PBEsol predicts that HfO6SrTe (space group P312) has an incompressibility of 95 GPa. r2SCAN predicts that CdCu2Te4Zr (space group Aem2) (remark: doubtful: the cell is unstable against strain in DFT) has an incompressibility of 46 GPa. PBEsol gives CoGeRe (space group P-62m) an incompressibility of 268 GPa. PET-OMat-S (machine-learned potential) gives AuPd2PtZn (space group Cmcm) an incompressibility of 160 GPa. PBEsol predicts that MoNb11 (space group Immm) has an incompressibility of 189 GPa. PET-OMat-S (machine-learned potential) predicts that pyrite-type O2Pb has an incompressibility of 129 GPa. As measured, O2Pb (III) has a bulk modulus of 223 GPa. GFN1-xTB (tight binding) predicts that AlIn3NP3 (space group Amm2) has an incompressibility of 56 GPa. PBEsol predicts that Ba2O2Se2Zr (space group I4/mmm) (same cell size and shape as Sr2ZrO2Se2) has an incompressibility of 109 GPa. r²SCAN+rVV10 gives S2Sn (space group R-3m) an incompressibility of 36 GPa. In the lab, S2Sn (P-3m1) shows a bulk modulus of 27.9 GPa. PET-OMat-S (machine-learned potential) predicts that GeNi3Pd3Si5 (space group P4mm) has an incompressibility of 152 GPa. MACE-MPA-0 (machine-learned potential) predicts that Li2UO4 (space group Cmmm) (remark: doubtful: it relaxed to a cell whose proportions differ from the given one's by over 8%) has an incompressibility of 45 GPa. PET-MAD-S 1.6 (machine-learned potential) predicts that AgGe2Hf (space group P4/nmm) has an incompressibility of 117 GPa. PET-OMAD-S (machine-learned potential) gives Al5Pt3Ti (space group Imm2) an incompressibility of 134 GPa. PET-OMat-S (machine-learned potential) predicts that Mn4Pt5 (space group I4/mmm) has an incompressibility of 144 GPa. MACE-MPA-0 (machine-learned potential) predicts that Mn2Fe5Co (space group Imm2) has an incompressibility of 111 GPa. PET-OMat-S (machine-learned potential) predicts that Al7Ti (space group Fm-3m) has an incompressibility of 92 GPa. r2SCAN gives Ba2PbTe3 (space group P-3m1) an incompressibility of 34 GPa. PET-OMat-S+D3(BJ) (machine-learned potential) gives half-Heusler NiPbTi (space group F-43m) an incompressibility of 123 GPa. vdW-DF-C09 predicts that CsPbSb (space group P63mc) has an incompressibility of 23 GPa. PBEsol gives CuIr3La2Zn4 (space group P-4m2) an incompressibility of 123 GPa. HSE06 predicts that CaMgSi2Zn (space group I-4m2) has an incompressibility of 64 GPa. rev-vdW-DF2 predicts that Ca2Al2Te5 (space group P-3m1) has an incompressibility of 28 GPa. r2SCAN gives Cs3Cu2I (space group P4/mmm) (same cell size and shape as Cs3Au2I) an incompressibility of 11 GPa. r2SCAN predicts that TaIr3Ga2 (space group P4/mmm) (at 5 GPa) has an incompressibility of 291 GPa.